Q: What does r2SCAN+rVV10 give for a neutral vacant oxygen site in rhombohedral bismuth ferrite (40-atom supercell)?
A: The cell spin magnetic moment is 0.000 μ_B and the maximum local spin moment is 3.744 μ_B.

Task: estimate the r2SCAN meta-GGA result for a neutral vacant chromium site in spinel cadmium chromium selenide (28-atom supercell).
Answer: cell spin magnetic moment 18 μ_B and maximum local spin moment 3.167 μ_B

Task: estimate the WC result for a neutral La-on-Al antisite in La2CrAlO6 (R-3) (40-atom cell).
Answer: cell spin magnetic moment 12 μ_B and maximum local spin moment 2.642 μ_B

Q: What does r2SCAN meta-GGA give for a neutral oxygen self-interstitial in Fe₂Se₃O₉ (P6₃/m) (28-atom supercell) (remark: not the ground state)?
A: The cell spin magnetic moment is 20 μ_B and the maximum local spin moment is 4.113 μ_B.

Task: estimate the optB86b-vdW result for a neutral fluorine self-interstitial in cubic strontium fluoride (Fm3̄m) (24-atom supercell).
Answer: cell spin magnetic moment 1 μ_B and maximum local spin moment 0.395 μ_B

Q: What does PBEsol+D3 give for an iodine-for-selenium substitution (site 1 of 2) in ordered GaSe₀.₅S₀.₅ (P3m1) (site fraction 1/8) (remark: doubtful: the moment doesn't fit the electron count, so bands are partly filled on this k-mesh)?
A: The cell spin magnetic moment is 0.771 μ_B and the maximum local spin moment is 0.044 μ_B.

Q: What does DFT (PBEsol) give for a neutral vacancy (site 1 of 3) in open-framework silicon (Si24) (60-atom supercell) (remark: doubtful: the moment doesn't fit the electron count, so bands are partly filled on this k-mesh)?
A: The cell spin magnetic moment is 0.626 μ_B and the maximum local spin moment is 0.099 μ_B.

Q: What does DFT (PBEsol) give for a gallium-for-nickel substitution in nickel oxide (R3̄m) (site fraction 1/14) (remark: doubtful: the moment doesn't fit the electron count, so bands are partly filled on this k-mesh)?
A: The cell spin magnetic moment is 1.456 μ_B and the maximum local spin moment is 1.286 μ_B.

Task: estimate the DFT (PBE) result for a neutral vacant sodium site (site 1 of 4) in Na₆Cl₅I (Cmmm) (24-atom supercell).
Answer: cell spin magnetic moment 1 μ_B and maximum local spin moment 0.210 μ_B

Task: estimate the DFT-LDA result for a silicon-for-phosphorus substitution (next to 1 Al and 3 In) in In₃AlP₃As (P3m1) (doped with 16.7% silicon) (remark: doubtful).
Answer: cell spin magnetic moment 0.098 μ_B and maximum local spin moment 0.031 μ_B

Q: What does DFT-LDA give for a vanadium-for-titanium substitution in magnesium titanium nitride (MgTiN₂) (Pnma) (doped with 25% vanadium) (remark: doubtful: the moment doesn't fit the electron count, so bands are partly filled on this k-mesh)?
A: The cell spin magnetic moment is 0.751 μ_B and the maximum local spin moment is 0.571 μ_B.

Q: What does vdW-DF-cx give for a vanadium-for-tin substitution in stannite CZTSe (site fraction 1/4)?
A: The cell spin magnetic moment is 0.926 μ_B and the maximum local spin moment is 1.339 μ_B.

Q: What does r2SCAN meta-GGA give for Cu substituting for Zn (site 3 of 3) in MgHg2Zn3S6 (Cm) (1 in 6) (remark: doubtful: the moment doesn't fit the electron count, so bands are partly filled on this k-mesh)?
A: The cell spin magnetic moment is 0.778 μ_B and the maximum local spin moment is 0.288 μ_B.

Q: What does PBE+D3 give for a nitrogen-for-oxygen substitution (3-fold site) in ordered In₀.₅Al₁.₅O₃ (R3) (doped with 4.17% nitrogen)?
A: The cell spin magnetic moment is 1 μ_B and the maximum local spin moment is 0.268 μ_B.

Q: What does PBE+D3(BJ) give for an antimony-for-molybdenum substitution in ordered Mo₀.₅W₀.₅S₂ (P6̄m2) (doped at 1 in 4, biaxially strained by -1% in the (0001) plane) (remark: doubtful)?
A: The cell spin magnetic moment is 0.248 μ_B and the maximum local spin moment is 0.049 μ_B.

Task: estimate the PBE+D3(BJ) result for a neutral vacant molybdenum site in W₃MoS₇Se (P3m1) (48-atom supercell) (remark: doubtful: the moment doesn't fit the electron count, so bands are partly filled on this k-mesh).
Answer: cell spin magnetic moment 1.692 μ_B and maximum local spin moment 0.197 μ_B

Task: estimate the PBEsol+U result for a silver-for-magnesium substitution (4-fold site) in inverse spinel magnesium orthotitanate (Imma) (site fraction 1/8) (remark: doubtful).
Answer: cell spin magnetic moment 0.319 μ_B and maximum local spin moment 0.119 μ_B

Task: estimate the r2SCAN meta-GGA result for a mercury-for-scandium substitution (site 3 of 3) in ordered In₀.₂₅Sc₀.₇₅N (Pmm2) ((001) biaxial strain ε = +2% (a {10-10} plane of the underlying hexagonal structure), substituted fraction 1/12) (remark: doubtful: the moment doesn't fit the electron count, so bands are partly filled on this k-mesh).
Answer: cell spin magnetic moment 0.704 μ_B and maximum local spin moment 0.177 μ_B

Q: What does DFT (PBEsol) give for an indium-for-germanium substitution (site 2 of 2) in ordered Ge₂.₅Si₀.₅N₄ (I4̄) (site fraction 1/10)?
A: The cell spin magnetic moment is 0.999 μ_B and the maximum local spin moment is 0.116 μ_B.

Q: What does r2SCAN meta-GGA give for a germanium-for-gallium substitution in a sheet of ordered In₀.₅Ga₀.₅S (doped with 11.1% germanium) (remark: doubtful)?
A: The cell spin magnetic moment is 0.500 μ_B and the maximum local spin moment is 0.079 μ_B.

Task: estimate the r2SCAN+D3(BJ) result for an arsenic-for-selenium substitution in MoSSe (P6̄m2) (site fraction 1/8) (remark: doubtful: the moment doesn't fit the electron count, so bands are partly filled on this k-mesh).
Answer: cell spin magnetic moment 0.875 μ_B and maximum local spin moment 0.127 μ_B

Q: What does r2SCAN meta-GGA give for a neutral Na-on-La antisite in NaLaZr2O6 (Imm2) (40-atom cell)?
A: The cell spin magnetic moment is 2 μ_B and the maximum local spin moment is 0.422 μ_B.

Task: estimate the r2SCAN meta-GGA result for a bismuth-for-tin substitution (site 2 of 2) in Sn₂GeSiO₈ (Imm2) (doped with 16.7% bismuth) (remark: doubtful).
Answer: cell spin magnetic moment 0.496 μ_B and maximum local spin moment 0.111 μ_B

Task: estimate the rSCAN result for a neutral germanium antisite on the arsenic site in a sheet of GeAsSe (24-atom supercell).
Answer: cell spin magnetic moment 1 μ_B and maximum local spin moment 0.164 μ_B

Q: What does DFT-LDA give for an indium-for-cadmium substitution (site 3 of 6) in Cd₆Se₅Te (P3m1) (site fraction 1/18) (remark: doubtful: the moment doesn't fit the electron count, so bands are partly filled on this k-mesh)?
A: The cell spin magnetic moment is 0.532 μ_B and the maximum local spin moment is 0.169 μ_B.

Q: What does DFT (PBE) give for a neutral vacant arsenic site in cristobalite-type boron arsenate (30-atom supercell)?
A: The cell spin magnetic moment is 1 μ_B and the maximum local spin moment is 0.233 μ_B.

Q: What does DFT (PBEsol) give for a neutral vacant silicon site (next to 1 Sc and 3 Te) in ScSi₂NbTe₈ (Cm) (36-atom supercell) (remark: doubtful)?
A: The cell spin magnetic moment is 0.336 μ_B and the maximum local spin moment is 0.047 μ_B.

Task: estimate the DFT (PBE) result for a neutral Si vacancy (site 2 of 2) in GeSi5N8 (I-4) (28-atom cell).
Answer: cell spin magnetic moment 4 μ_B and maximum local spin moment 0.228 μ_B

Task: estimate the PBE+D3 result for Sb substituting for Se (site 1 of 3) in Sn4S5Se3 (P1) (1 in 6) (remark: doubtful).
Answer: cell spin magnetic moment 0.222 μ_B and maximum local spin moment 0.090 μ_B

Q: What does DFT-LDA give for a neutral K vacancy (12-fold site) in K3NbO8 (I-42m) (24-atom cell)?
A: The cell spin magnetic moment is 0.999 μ_B and the maximum local spin moment is 0.099 μ_B.

Q: What does DFT (PBEsol) give for a neutral vacant aluminum site in yttrium aluminum indium nitride (Y₃Al₂InN₆) (P31m) (36-atom supercell)?
A: The cell spin magnetic moment is 3 μ_B and the maximum local spin moment is 0.415 μ_B.

Task: estimate the DFT (PBEsol) result for a neutral vacant zirconium site in cubic perovskite barium zirconate (40-atom supercell) (remark: doubtful: the moment doesn't fit the electron count, so bands are partly filled on this k-mesh).
Answer: cell spin magnetic moment 3.333 μ_B and maximum local spin moment 0.392 μ_B